Relaxed structures from a DFT study of these cases:
- an O vacancy with Mg in place of Hf beside it near the interface of amorphous HfO2 on amorphous SiO2
- an O vacancy near the interface of amorphous HfO2 on amorphous SiO2

They can include metastable forms and reference structures, such as a clean host or a free molecule. Learned potentials proposed many of the starting structures, and made any amorphous part.

A periodic cell (Hf39MgO149Si35, charge -2), relaxed in r2SCAN:
224
Lattice="11 0 0 0 11 0 0 0 24.3671" pbc="T T T"
O 7.037 3.707 0.045
Si 7.977 2.382 0.169
Hf 8.015 7.372 0.182
Hf 3.316 10.808 0.231
O 1.175 3.285 0.596
O 0.797 8.778 0.626
O 6.997 1.287 0.916
Hf 4.295 7.627 0.917
O 9.284 2.818 1.069
Hf 10.538 4.654 1.185
O 6.21 8.034 1.189
O 1.633 0.311 1.267
O 9.018 8.749 1.411
Hf 10.804 10.47 1.442
Hf 7.254 10.132 1.486
O 8.683 5.886 1.57
O 3.977 0.951 1.88
O 3.502 9.353 1.867
O 8.967 0.182 2.006
Hf 2.199 2.13 2.116
O 0.64 5.88 2.296
O 3.423 6.755 2.499
O 4.129 3.437 2.56
Hf 5.632 2.015 2.732
O 0.121 1.38 2.884
O 5.854 10.854 2.947
O 7.362 3.058 3.014
O 0.169 9.182 3.036
Hf 9.216 1.926 3.148
O 9.803 4.144 3.246
Hf 1.597 7.666 3.253
O 7.498 9.123 3.289
Hf 7.876 5.027 3.362
Hf 9.313 8.305 3.436
O 1.471 3.454 3.462
Hf 3.745 10.505 3.519
Hf 4.014 5.147 3.737
O 5.967 5.538 3.693
O 2.508 1.02 3.939
O 8.181 0.623 4.39
Hf 0.38 5.013 4.367
O 8.383 6.712 4.434
O 10.916 7.14 4.411
O 2.747 8.816 4.445
O 5.285 1.754 4.641
O 2.178 6.028 4.617
Hf 6.709 10.066 4.891
Hf 1.125 2 5.071
O 10.015 2.366 5.204
O 4.723 10.177 5.213
O 9.222 9.144 5.319
O 3.852 3.945 5.358
O 7.67 4.481 5.532
O 6.176 8.155 5.528
O 0.292 0.183 5.747
O 4.459 6.328 5.655
O 1.269 3.928 5.867
Hf 6.551 6.227 5.977
Hf 9.211 0.384 6.115
O 10.196 5.349 6.054
Hf 4.093 8.401 6.153
Hf 9.8 7.343 6.26
Hf 4.444 2.276 6.391
O 2.425 1.712 6.659
Hf 9.152 3.671 6.703
Hf 2.733 5.221 6.659
O 7.302 10.696 6.715
O 8.39 1.887 7.181
O 8.125 6.822 7.233
O 0.436 8.06 7.167
O 2.779 9.796 7.321
Hf 0.82 10.088 7.322
O 4.889 0.622 7.525
O 3.119 7.092 7.524
O 5.928 2.945 7.613
O 9.778 10.37 7.804
O 5.069 8.823 7.858
O 3.428 3.74 7.967
O 10.992 3.131 8.051
O 1.26 5.554 8.123
O 5.862 5.806 8.054
Hf 6.774 1.025 8.25
Hf 1.82 2.305 8.568
O 8.826 4.332 8.576
O 0.881 0.545 8.711
Hf 1.621 7.481 8.943
Hf 4.048 10.389 8.946
Hf 5.137 4.066 9.271
Hf 10.851 4.71 9.347
Hf 7.933 6.143 9.276
Hf 4.896 7.405 9.272
O 9.902 6.555 9.423
O 3.332 1.305 9.522
O 6.905 7.771 9.612
O 0.477 9.07 9.592
O 6.107 10.51 9.556
O 8.432 1.166 9.67
O 3.2 8.557 9.665
Hf 10.116 10.803 9.787
O 3.879 5.798 9.946
O 5.979 2.231 10.072
O 6.871 4.638 10.233
O 1.397 3.586 10.333
Hf 8.002 2.927 10.614
O 1.21 6.369 10.66
O 9.074 9.308 10.655
Mg 10.447 7.809 10.91
O 4.027 3.658 11.025
O 9.84 3.776 10.995
Hf 7.114 9.386 10.951
O 10.804 1.009 11.162
O 5.177 8.299 11.21
O 4.018 10.603 11.265
Hf 4.25 1.69 11.399
Hf 2.643 5.115 11.496
Hf 0.285 2.681 11.979
Si 4.257 9.261 12.142
O 7.289 10.899 12.178
O 2.4 1.929 12.305
O 7.845 2.44 12.473
Si 8.314 6.665 12.502
O 9.898 7.253 12.779
O 7.39 8.122 12.813
O 2.908 8.652 12.773
O 5.427 1.578 12.975
O 3.594 5.966 13.006
Si 6.994 1.188 13.089
O 1.148 4.39 13.062
O 5.251 9.546 13.413
Si 1.925 1.419 13.798
O 0.391 1.865 13.807
O 7.907 5.758 13.846
O 2.154 10.856 13.874
O 0.67 8.714 14.032
Si 6.364 8.534 14.05
Si 2.146 9.274 14.071
O 9.792 4.092 14.284
Si 4.44 6.009 14.366
O 5.579 7.177 14.449
Si 10.508 7.606 14.363
Si 0.335 4.664 14.491
O 7.494 0.902 14.598
O 5.069 4.518 14.552
O 0.376 6.248 14.706
O 2.858 2.175 14.86
Si 8.471 4.763 14.994
O 7.124 9.368 15.195
O 9.406 8.035 15.334
O 2.989 9.058 15.444
O 7.274 3.799 15.596
O 3.578 6.252 15.739
Si 7.815 10.763 15.688
Si 5.67 3.821 15.889
O 0.841 3.977 15.88
O 9.371 10.939 16.15
O 5.033 2.352 16.227
Si 3.468 1.919 16.327
O 9.088 5.43 16.334
O 3.116 0.403 16.749
O 0.403 1.47 16.814
Si 3.352 9.813 16.824
O 7.073 0.127 17.08
Si 1.007 2.962 17.124
O 5.137 4.716 17.167
Si 4.253 6.091 17.203
O 4.898 9.752 17.223
Si 10.094 0.686 17.385
O 2.613 2.837 17.368
O 5.343 7.223 17.561
Si 9.014 5.746 17.897
O 2.515 9.032 17.968
Si 6.15 10.275 18.058
O 9.217 1.84 18.152
O 3.101 6.375 18.323
O 7.732 6.584 18.289
O 0.27 3.433 18.508
O 10.308 6.531 18.464
O 10.47 10.643 18.583
O 8.821 4.362 18.713
Si 6.469 7.421 18.693
O 6.878 8.976 18.686
Si 9.751 3.103 19.025
Si 2.677 7.806 19.014
O 5.865 0.231 19.336
Si 10.731 7.236 19.849
O 1.289 7.596 19.762
Si 9.894 10.229 20.044
O 3.763 8.302 20.13
O 5.967 6.955 20.172
O 9.924 8.617 20.151
O 8.38 10.756 20.242
Si 6.947 0.449 20.519
O 9.624 2.828 20.637
O 7.145 2.03 20.732
O 10.485 6.214 21.097
Si 4.756 7.48 21.117
O 10.802 10.915 21.211
Si 8.291 2.803 21.573
O 3.877 6.261 21.714
O 7.731 4.276 21.93
O 6.314 10.847 21.868
O 5.393 8.429 22.286
O 0.927 1.889 22.623
Si 0.359 0.348 22.662
O 5.162 4.232 22.688
Si 10.618 6.616 22.669
O 0.987 7.545 22.674
O 2.539 4.13 22.798
Si 3.833 5.141 22.901
O 8.489 2.035 23.011
Si 6.125 9.714 22.973
O 1.673 10.309 22.961
Si 6.671 4.629 23.118
O 9.37 7.487 23.14
Si 1.923 2.814 23.536
O 6.802 6.158 23.53
Si 1.553 8.722 23.593
O 10.705 5.369 23.718
O 7.484 9.365 23.786
O 10.401 0.054 23.899
O 3.155 8.652 23.864
O 3.085 1.818 24.065
O 5.247 10.338 24.198
O 3.9 5.937 24.296

A periodic cell (Hf39MgO149Si35), relaxed in HSE06:
224
Lattice="11 0 0 0 11 0 0 0 24.3671" pbc="T T T"
O 7.01 3.698 0.056
Si 7.951 2.378 0.18
Hf 8.019 7.357 0.152
Hf 3.314 10.798 0.217
O 1.18 3.268 0.572
O 0.769 8.781 0.558
O 6.984 1.282 0.94
Hf 4.305 7.628 0.896
O 9.272 2.816 1.056
Hf 10.565 4.637 1.155
O 6.223 8.014 1.196
O 1.644 0.283 1.259
O 9 8.732 1.397
Hf 10.81 10.45 1.39
O 8.707 5.852 1.52
Hf 7.242 10.107 1.477
O 3.972 0.935 1.873
O 3.462 9.319 1.87
O 8.978 0.163 1.974
Hf 2.196 2.107 2.087
O 0.658 5.86 2.288
O 3.444 6.735 2.481
O 4.153 3.43 2.557
Hf 5.633 1.997 2.713
O 0.136 1.379 2.855
O 5.83 10.836 2.942
O 7.366 3.043 2.988
O 0.188 9.151 2.983
Hf 9.228 1.899 3.1
O 9.816 4.129 3.223
Hf 1.627 7.656 3.227
Hf 7.909 4.991 3.275
O 7.516 9.154 3.296
O 1.49 3.438 3.447
Hf 9.32 8.312 3.398
Hf 3.727 10.483 3.504
Hf 4.02 5.133 3.714
O 5.992 5.533 3.706
O 2.516 1.013 3.923
Hf 0.402 4.998 4.325
O 8.361 6.709 4.349
O 8.189 0.62 4.369
O 10.925 7.13 4.377
O 2.752 8.788 4.457
O 5.319 1.741 4.641
O 2.193 6.009 4.598
Hf 6.683 10.117 4.858
Hf 1.142 1.992 5.044
O 10.034 2.336 5.168
O 4.694 10.185 5.213
O 9.286 9.136 5.294
O 3.876 3.954 5.365
O 7.701 4.466 5.473
O 6.165 8.194 5.483
O 4.472 6.341 5.616
O 0.317 0.182 5.748
Hf 6.554 6.256 5.758
O 1.279 3.916 5.853
O 10.213 5.34 6.011
Hf 9.232 0.358 6.08
Hf 9.862 7.344 6.186
Hf 4.114 8.399 6.151
Hf 4.467 2.273 6.365
O 2.454 1.707 6.643
Hf 9.166 3.648 6.601
Hf 2.732 5.219 6.636
O 7.323 10.69 6.69
O 8.119 6.83 7.085
O 8.419 1.869 7.151
O 0.45 8.052 7.166
Hf 0.826 10.082 7.314
O 2.791 9.759 7.367
O 4.923 0.615 7.521
O 3.138 7.076 7.506
O 5.943 2.939 7.61
O 9.803 10.367 7.796
O 5.104 8.784 7.888
O 3.437 3.759 7.969
O 0.031 3.121 8.061
O 1.238 5.584 8.127
O 5.865 5.817 8.051
Hf 6.815 1.022 8.208
Hf 1.84 2.303 8.527
O 8.852 4.286 8.492
O 0.907 0.529 8.714
Hf 1.685 7.489 8.929
Hf 4.064 10.39 8.918
Hf 7.851 6.057 8.951
Hf 5.151 4.061 9.249
Hf 10.835 4.702 9.33
Hf 4.956 7.405 9.326
O 3.355 1.314 9.504
O 6.165 10.481 9.528
O 9.73 6.462 9.559
O 0.483 9.038 9.572
O 8.444 1.142 9.667
O 3.266 8.543 9.712
O 6.986 7.609 9.826
Hf 10.146 10.796 9.777
O 3.888 5.824 9.959
O 5.99 2.236 10.065
O 6.922 4.652 10.197
O 1.403 3.605 10.335
Hf 7.999 2.909 10.598
O 1.198 6.389 10.649
O 9.103 9.308 10.691
Mg 10.415 7.785 10.815
Hf 7.135 9.415 10.904
O 4.029 3.675 11.003
O 9.842 3.734 10.971
O 10.829 0.956 11.188
O 4.022 10.629 11.224
O 5.242 8.353 11.289
Hf 4.247 1.715 11.37
Hf 2.643 5.126 11.462
Hf 0.302 2.658 11.923
Si 4.241 9.315 12.119
O 7.257 10.843 12.236
O 2.408 1.93 12.318
O 7.851 2.4 12.452
O 9.947 7.191 12.76
O 2.89 8.712 12.774
O 5.419 1.586 12.947
O 3.548 5.945 13.037
O 7.398 8.184 13.027
Si 6.973 1.182 13.077
O 1.098 4.371 13.057
O 5.148 9.664 13.456
Si 8.528 7.218 13.666
Si 1.915 1.469 13.814
O 0.39 1.944 13.812
O 2.071 10.894 13.925
O 7.895 5.806 14.071
Si 6.196 8.66 14.132
Si 2.233 9.338 14.116
O 0.76 8.702 14.201
O 9.743 4.084 14.347
Si 10.79 7.47 14.251
Si 4.395 6.022 14.392
Si 0.33 4.517 14.506
O 5.476 7.262 14.452
O 7.438 0.939 14.609
O 5.12 4.582 14.602
O 0.459 6.136 14.76
O 2.851 2.197 14.885
O 9.357 7.825 14.942
Si 8.471 4.703 15.151
O 7.069 9.405 15.267
O 3.074 9.099 15.463
O 7.257 3.786 15.72
Si 7.711 10.853 15.745
O 3.54 6.249 15.765
O 0.8 3.893 15.917
Si 5.637 3.849 15.956
O 9.274 10.906 16.203
O 5 2.382 16.255
Si 3.446 1.933 16.357
O 9.135 5.428 16.424
O 3.11 0.414 16.757
O 0.355 1.411 16.856
Si 3.346 9.836 16.881
O 6.955 0.229 17.11
Si 0.969 2.895 17.178
O 5.085 4.729 17.22
Si 4.219 6.111 17.234
O 4.867 9.755 17.323
Si 10.037 0.652 17.434
O 2.573 2.807 17.411
O 5.326 7.238 17.547
Si 8.992 5.713 17.999
O 2.462 9.04 17.965
Si 6.136 10.292 18.112
O 9.181 1.818 18.191
O 3.075 6.409 18.343
O 7.677 6.535 18.274
O 0.237 3.388 18.545
O 10.261 6.554 18.51
O 6.944 8.978 18.59
O 10.386 10.581 18.6
Si 6.459 7.445 18.672
O 8.803 4.33 18.787
Si 2.646 7.833 19.037
Si 9.73 3.062 19.083
O 5.847 0.173 19.424
O 1.256 7.624 19.765
Si 10.713 7.241 19.897
O 3.731 8.329 20.143
Si 9.857 10.207 20.092
O 5.958 7.035 20.156
O 9.891 8.6 20.217
O 8.346 10.724 20.321
Si 6.927 0.441 20.595
O 7.133 2.023 20.744
O 9.613 2.786 20.683
O 10.497 6.185 21.108
Si 4.739 7.505 21.115
O 10.81 10.922 21.192
Si 8.27 2.785 21.603
O 3.891 6.26 21.688
O 6.278 10.885 21.95
O 7.731 4.262 21.95
O 5.375 8.443 22.288
Si 0.385 0.359 22.634
O 0.96 1.891 22.585
O 1.007 7.542 22.639
O 5.159 4.229 22.676
Si 10.648 6.604 22.672
O 2.553 4.128 22.788
Si 3.838 5.146 22.88
O 1.689 10.312 22.926
O 8.449 2.01 23.03
Si 6.114 9.703 23.001
Si 6.659 4.619 23.124
O 9.394 7.459 23.141
Si 1.939 2.812 23.513
O 6.793 6.147 23.527
Si 1.557 8.728 23.55
O 10.756 5.361 23.711
O 7.487 9.341 23.775
O 10.427 0.08 23.869
O 3.152 8.665 23.856
O 3.083 1.81 24.072
O 3.902 5.952 24.267
O 5.261 10.281 24.267

A periodic cell (Hf39MgO149Si35, charge -1, net moment 1 μB), relaxed in HSE06:
224
Lattice="11 0 0 0 11 0 0 0 24.3671" pbc="T T T"
O 7 3.702 0.032
Si 7.951 2.389 0.172
Hf 8.024 7.355 0.161
Hf 3.323 10.795 0.214
O 1.187 3.265 0.554
O 0.792 8.781 0.577
O 6.985 1.29 0.924
Hf 4.311 7.62 0.893
O 9.266 2.822 1.054
O 1.651 0.291 1.241
Hf 10.561 4.63 1.153
O 6.225 8.012 1.187
O 9.01 8.736 1.387
Hf 10.814 10.465 1.397
O 8.705 5.856 1.528
Hf 7.242 10.111 1.472
O 3.978 0.934 1.866
O 3.479 9.323 1.858
O 8.971 0.165 1.96
Hf 2.206 2.111 2.076
O 0.661 5.853 2.267
O 4.145 3.426 2.545
O 3.442 6.733 2.47
Hf 5.63 1.996 2.716
O 0.12 1.353 2.835
O 5.834 10.833 2.937
O 7.36 3.044 2.988
O 0.185 9.164 2.984
Hf 9.216 1.898 3.099
O 9.812 4.122 3.212
Hf 1.619 7.656 3.213
Hf 7.907 4.994 3.305
O 7.505 9.136 3.276
O 1.469 3.424 3.418
Hf 9.318 8.313 3.388
Hf 3.732 10.48 3.499
Hf 4.02 5.133 3.71
O 5.989 5.524 3.707
O 2.507 1.003 3.906
Hf 0.399 4.989 4.307
O 10.921 7.126 4.345
O 8.173 0.611 4.351
O 8.37 6.713 4.354
O 2.754 8.784 4.435
O 5.294 1.731 4.632
O 2.186 6.002 4.578
Hf 6.687 10.087 4.856
Hf 1.129 1.971 5.032
O 10.019 2.325 5.154
O 4.698 10.169 5.204
O 3.865 3.935 5.342
O 9.258 9.136 5.276
O 7.702 4.469 5.481
O 6.157 8.17 5.49
O 4.454 6.33 5.601
O 0.299 0.177 5.745
O 1.267 3.893 5.816
Hf 6.536 6.229 5.808
O 10.195 5.332 5.968
Hf 9.214 0.365 6.07
Hf 4.106 8.391 6.149
Hf 9.842 7.329 6.158
Hf 4.445 2.258 6.366
O 2.437 1.697 6.632
Hf 9.186 3.642 6.626
Hf 2.722 5.201 6.615
O 7.301 10.692 6.681
O 8.392 1.876 7.133
O 8.118 6.842 7.09
O 0.442 8.052 7.096
O 2.768 9.744 7.345
Hf 0.8 10.076 7.328
O 4.895 0.6 7.518
O 3.153 7.045 7.509
O 5.923 2.923 7.599
O 9.768 10.38 7.773
O 5.085 8.784 7.881
O 0.021 3.134 8.036
O 3.425 3.75 7.956
O 1.184 5.582 7.987
O 5.885 5.81 8.003
Hf 6.783 1.018 8.213
Hf 1.822 2.296 8.529
O 8.852 4.306 8.495
O 0.87 0.547 8.709
Hf 1.646 7.469 8.857
Hf 4.037 10.367 8.925
Hf 7.861 6.081 8.964
Hf 5.146 4.045 9.256
Hf 10.868 4.73 9.331
Hf 4.92 7.391 9.322
O 3.341 1.295 9.494
O 9.759 6.496 9.511
O 0.463 9.057 9.473
O 8.427 1.174 9.637
O 6.109 10.488 9.556
O 3.214 8.511 9.676
O 6.94 7.606 9.824
Hf 10.09 10.828 9.755
O 3.957 5.768 9.97
O 5.982 2.237 10.058
O 6.914 4.658 10.181
O 1.399 3.548 10.317
O 1.264 6.22 10.447
Hf 8 2.932 10.589
O 9.033 9.333 10.608
Mg 10.394 7.878 10.764
Hf 7.083 9.394 10.946
O 4.006 3.633 11.001
O 9.847 3.741 10.953
O 10.782 0.953 11.184
O 3.928 10.599 11.241
O 5.144 8.341 11.267
Hf 4.221 1.677 11.375
Hf 2.638 5.088 11.459
Hf 0.288 2.645 11.931
Si 4.176 9.295 12.155
O 7.29 10.883 12.196
O 2.39 1.905 12.334
O 7.842 2.435 12.446
O 10.978 7.502 12.488
O 5.42 1.579 12.93
O 7.295 8.188 12.924
O 2.868 8.696 12.896
O 3.528 5.919 13.037
Si 6.982 1.198 13.059
O 1.065 4.354 13.05
Si 8.447 7.047 13.31
O 5.167 9.682 13.417
Si 1.888 1.443 13.832
O 0.36 1.904 13.804
O 7.729 5.783 14.049
O 2.068 10.879 13.977
Si 10.964 7.527 14.059
Si 6.194 8.651 14.099
Si 2.257 9.333 14.267
O 9.7 4.162 14.369
Si 4.378 6.029 14.389
O 5.437 7.277 14.426
O 9.384 7.743 14.443
Si 0.296 4.585 14.501
O 7.449 0.934 14.588
O 5.099 4.589 14.62
O 0.86 8.702 14.698
O 0.45 6.162 14.776
O 2.827 2.182 14.898
Si 8.407 4.78 15.141
O 7.076 9.386 15.238
O 3.278 9.189 15.511
O 7.253 3.799 15.749
Si 7.693 10.836 15.719
O 3.56 6.28 15.784
O 0.754 3.884 15.891
Si 5.637 3.867 15.969
O 9.243 10.886 16.224
O 4.996 2.403 16.256
Si 3.446 1.958 16.365
O 8.998 5.597 16.403
O 3.168 0.453 16.841
O 0.351 1.399 16.844
Si 3.372 9.874 16.962
O 6.88 0.224 17.053
Si 0.955 2.897 17.146
O 5.085 4.736 17.241
Si 4.293 6.16 17.227
Si 10.044 0.626 17.429
O 2.557 2.842 17.396
O 5.492 7.216 17.471
O 4.827 9.711 17.565
Si 8.996 5.728 17.997
O 2.396 9.087 17.98
Si 6.169 10.308 18.148
O 9.188 1.771 18.217
O 3.197 6.514 18.366
O 0.239 3.373 18.527
O 10.322 6.49 18.499
O 7.772 6.564 18.532
O 7.027 9.011 18.584
O 10.411 10.556 18.592
O 8.802 4.288 18.679
Si 6.512 7.484 18.688
Si 9.734 3.051 19.055
Si 2.646 7.893 19.051
O 5.927 0.211 19.448
O 1.274 7.578 19.773
Si 10.73 7.207 19.883
O 5.886 7.119 20.132
Si 9.897 10.184 20.087
O 3.669 8.424 20.203
O 9.915 8.576 20.196
O 8.402 10.727 20.363
Si 6.991 0.46 20.624
O 9.638 2.838 20.669
O 7.179 2.045 20.756
O 10.499 6.172 21.111
Si 4.696 7.568 21.122
O 10.863 10.894 21.181
Si 8.308 2.823 21.604
O 3.872 6.301 21.692
O 7.752 4.295 21.947
O 6.32 10.912 21.971
O 5.372 8.476 22.296
Si 0.407 0.347 22.63
O 0.977 1.882 22.574
O 5.167 4.257 22.631
O 1 7.542 22.649
Si 10.643 6.601 22.671
O 2.564 4.129 22.771
Si 3.84 5.161 22.861
O 1.71 10.305 22.936
O 8.486 2.043 23.028
Si 6.13 9.72 23.009
Si 6.662 4.637 23.107
O 9.388 7.458 23.136
Si 1.953 2.81 23.501
O 6.788 6.16 23.526
Si 1.566 8.721 23.561
O 10.746 5.357 23.707
O 7.497 9.344 23.779
O 10.44 0.069 23.858
O 3.163 8.652 23.852
O 3.101 1.811 24.057
O 3.91 5.942 24.262
O 5.275 10.299 24.272

A periodic cell (Hf39MgO149Si35, charge -1, net moment 1 μB), relaxed in HSE06:
224
Lattice="11 0 0 0 11 0 0 0 24.3671" pbc="T T T"
O 6.994 3.697 0.033
Si 7.943 2.382 0.167
Hf 8.014 7.356 0.157
Hf 3.312 10.8 0.212
O 1.171 3.263 0.565
O 0.763 8.779 0.565
O 6.978 1.286 0.925
Hf 4.297 7.627 0.894
O 9.259 2.821 1.048
O 1.639 0.279 1.246
Hf 10.547 4.639 1.153
O 6.214 8.016 1.189
O 8.994 8.729 1.399
Hf 10.799 10.457 1.395
O 8.695 5.849 1.521
Hf 7.235 10.112 1.479
O 3.959 0.943 1.872
O 3.478 9.329 1.858
O 8.962 0.165 1.969
Hf 2.173 2.1 2.09
O 0.648 5.854 2.28
O 3.434 6.739 2.475
O 4.143 3.436 2.556
Hf 5.62 2.003 2.717
O 0.115 1.359 2.822
O 5.825 10.842 2.938
O 7.356 3.044 2.987
O 0.178 9.155 2.986
Hf 9.216 1.902 3.103
O 9.806 4.125 3.217
Hf 1.612 7.652 3.229
Hf 7.9 4.995 3.299
O 7.504 9.153 3.294
O 1.462 3.42 3.444
Hf 9.311 8.315 3.408
Hf 3.722 10.485 3.501
Hf 4.018 5.14 3.715
O 5.986 5.535 3.707
O 2.494 1.004 3.92
Hf 0.393 4.989 4.325
O 8.184 0.619 4.366
O 8.364 6.711 4.354
O 10.917 7.126 4.372
O 2.749 8.791 4.439
O 5.302 1.742 4.639
O 2.183 6.005 4.586
Hf 6.678 10.11 4.866
Hf 1.141 1.986 5.066
O 10.03 2.34 5.165
O 4.689 10.187 5.207
O 9.273 9.135 5.298
O 3.876 3.949 5.354
O 7.695 4.471 5.478
O 6.155 8.188 5.487
O 4.456 6.345 5.607
O 0.309 0.185 5.765
O 1.28 3.914 5.841
Hf 6.539 6.248 5.801
O 10.203 5.334 6.002
Hf 9.224 0.362 6.085
Hf 9.854 7.335 6.193
Hf 4.103 8.408 6.154
Hf 4.464 2.274 6.379
Hf 9.162 3.648 6.627
Hf 2.737 5.215 6.631
O 2.45 1.714 6.653
O 7.31 10.695 6.691
O 8.406 1.872 7.146
O 8.113 6.837 7.088
O 0.457 8.058 7.131
Hf 0.815 10.085 7.346
O 2.781 9.768 7.352
O 4.912 0.618 7.527
O 3.155 7.07 7.514
O 5.943 2.936 7.612
O 9.783 10.388 7.8
O 5.092 8.804 7.875
O 3.443 3.757 7.962
O 5.885 5.82 8.015
O 0.03 3.135 8.052
O 1.241 5.576 8.065
Hf 6.8 1.021 8.232
O 8.846 4.298 8.508
Hf 1.84 2.311 8.551
O 0.892 0.554 8.726
Hf 1.665 7.484 8.896
Hf 4.062 10.388 8.938
Hf 7.864 6.095 8.98
Hf 5.155 4.062 9.26
Hf 10.856 4.724 9.323
Hf 4.934 7.412 9.309
O 9.796 6.518 9.41
O 3.355 1.313 9.511
O 0.481 9.062 9.523
O 6.131 10.495 9.557
O 8.446 1.192 9.657
O 3.234 8.542 9.682
O 6.953 7.658 9.762
Hf 10.115 10.847 9.78
O 3.929 5.8 9.959
O 5.994 2.252 10.072
O 6.912 4.676 10.186
O 1.408 3.597 10.335
Hf 8.006 2.953 10.603
O 1.238 6.328 10.559
Mg 10.385 7.823 10.749
O 9.081 9.346 10.652
O 4.024 3.662 11.007
O 9.853 3.775 10.967
Hf 7.121 9.39 10.962
O 10.81 1.001 11.188
O 5.176 8.345 11.259
O 3.981 10.622 11.255
Hf 4.245 1.702 11.39
Hf 2.659 5.124 11.466
Hf 0.297 2.691 11.953
Si 4.215 9.3 12.149
O 7.265 10.908 12.186
O 2.404 1.937 12.33
O 7.859 2.446 12.457
O 10.325 7.141 12.58
O 2.86 8.701 12.81
O 7.348 8.246 12.904
O 5.429 1.61 12.957
O 3.563 5.954 13.033
Si 6.989 1.215 13.07
O 1.1 4.388 13.094
Si 8.542 7.037 13.145
O 5.161 9.638 13.451
Si 1.906 1.458 13.822
O 0.38 1.923 13.814
O 7.847 5.727 13.899
O 2.084 10.888 13.937
Si 10.77 7.471 14.142
Si 6.257 8.636 14.094
Si 2.198 9.326 14.158
O 0.727 8.729 14.338
O 9.76 4.127 14.422
Si 4.427 6.032 14.382
O 5.522 7.246 14.434
Si 0.335 4.586 14.548
O 9.235 7.73 14.549
O 7.47 0.939 14.591
O 5.102 4.568 14.595
O 0.448 6.187 14.824
O 2.843 2.188 14.894
Si 8.427 4.793 15.089
O 7.089 9.4 15.249
O 3.092 9.104 15.479
O 7.267 3.81 15.702
Si 7.725 10.837 15.718
O 3.597 6.282 15.772
Si 5.655 3.846 15.938
O 0.826 3.913 15.94
O 5.024 2.375 16.234
O 9.284 10.89 16.201
Si 3.472 1.931 16.351
O 8.968 5.62 16.376
O 3.17 0.413 16.774
O 0.377 1.403 16.839
Si 3.36 9.831 16.892
O 6.943 0.214 17.075
Si 0.998 2.887 17.172
O 5.092 4.704 17.217
Si 4.298 6.126 17.225
Si 10.065 0.631 17.416
O 2.599 2.794 17.414
O 4.867 9.688 17.373
O 5.484 7.177 17.517
Si 9.005 5.734 17.969
O 2.447 9.072 17.984
Si 6.153 10.277 18.097
O 9.207 1.775 18.198
O 3.181 6.473 18.35
O 10.335 6.499 18.471
O 0.275 3.347 18.557
O 8.84 4.289 18.644
O 7.791 6.556 18.553
O 6.985 8.987 18.598
O 10.427 10.561 18.582
Si 6.514 7.451 18.719
Si 9.75 3.047 19.049
Si 2.663 7.862 19.043
O 5.873 0.172 19.405
O 1.282 7.579 19.762
Si 10.734 7.209 19.865
Si 9.883 10.186 20.067
O 5.912 7.077 20.173
O 3.7 8.387 20.184
O 9.919 8.578 20.176
O 8.376 10.715 20.306
Si 6.954 0.428 20.574
O 7.146 2.012 20.732
O 9.605 2.828 20.657
O 10.495 6.177 21.096
Si 4.704 7.537 21.135
O 10.822 10.901 21.183
Si 8.269 2.797 21.585
O 3.857 6.283 21.697
O 7.71 4.268 21.928
O 6.303 10.867 21.927
O 5.356 8.448 22.32
Si 0.38 0.35 22.629
O 0.949 1.886 22.579
O 0.988 7.547 22.64
O 5.144 4.246 22.654
Si 10.632 6.604 22.66
O 2.539 4.128 22.781
Si 3.819 5.154 22.874
O 1.685 10.309 22.928
O 8.456 2.029 23.016
Si 6.118 9.71 23.003
Si 6.646 4.626 23.107
O 9.374 7.456 23.127
Si 1.93 2.807 23.507
O 6.786 6.149 23.524
Si 1.546 8.727 23.555
O 10.739 5.364 23.704
O 7.485 9.345 23.781
O 10.419 0.071 23.863
O 3.142 8.661 23.857
O 3.08 1.806 24.051
O 3.89 5.946 24.268
O 5.262 10.309 24.255
